Mn5Si3 (P63/mcm) / PBEsol / total magnetic moment per atom: 0.04 Bohr magnetons per atom
simple hexagonal tin / r2SCAN+rVV10 / total magnetic moment per atom: 0.00 Bohr magnetons per atom
MgP2Sn (Cc) / r2SCANh / total magnetic moment per atom: 0.00 Bohr magnetons per atom
Mn2SbBr (P-3m1) / r2SCAN+U+rVV10 / total magnetic moment per atom: 0.00 Bohr magnetons per atom
UO3 (uranium trioxide) (C2/m) / r2SCAN / total magnetic moment per atom: 0.00 Bohr magnetons per atom
BP2Ta3Tc3 (P-62m) / r2SCAN / total magnetic moment per atom: 0.00 Bohr magnetons per atom
FeRuP (Pnma) / r2SCAN / total magnetic moment per atom: 1.00 Bohr magnetons per atom
Cs2GdI6Li (R-3m) / PBE / total magnetic moment per atom: 0.70 Bohr magnetons per atom
Pb2(SO4)F2 (lead fluoride sulfate) (C2/c) / PBE / total magnetic moment per atom: 0.00 Bohr magnetons per atom
CsIr2LiSe4 (P63/mmc) / PBE / total magnetic moment per atom: 0.00 Bohr magnetons per atom
AgPdCrF6 (F-43m) / r2SCAN+U / total magnetic moment per atom: 0.56 Bohr magnetons per atom
B6Cr3Ni (Amm2) / r2SCAN / total magnetic moment per atom: 0.22 Bohr magnetons per atom